First-principles data

We ran G₀W₀@r2SCAN (with r2SCAN's spin-orbit coupling added) on rhombohedral CdZn$_4$Cl$_{10}$ [R$\bar{3}$m, no. 166] and found that its computed G0W0+SOC direct band gap is 6.31 eV and its computed minimum direct gap minus fundamental gap from G0W0 with spin-orbit coupling is 0.00 eV.
We ran G₀W₀@r2SCAN (with r2SCAN's spin-orbit coupling added) on monoclinic Cd$_2$(SO$_3$)(SO$_4$) [Pm, no. 6] and found that its computed G0W0+SOC direct band gap is 6.05 eV and its computed minimum direct gap minus fundamental gap from G0W0 with spin-orbit coupling is 0.40 eV.
We ran G₀W₀@r2SCAN (with r2SCAN's spin-orbit coupling added) on Bi2B8O15 [P-1] and found that its computed G0W0+SOC direct band gap is 6.44 eV and its computed minimum direct gap minus fundamental gap from G0W0 with spin-orbit coupling is 0.27 eV.
We ran G₀W₀@r2SCAN (with r2SCAN's spin-orbit coupling added) on monoclinic Li$_{11}$Ta$_3$O$_{12}$F$_2$ [C2/m, no. 12] and found that its computed G0W0+SOC direct band gap is 5.30 eV and its computed minimum direct gap minus fundamental gap from G0W0 with spin-orbit coupling is 0.06 eV.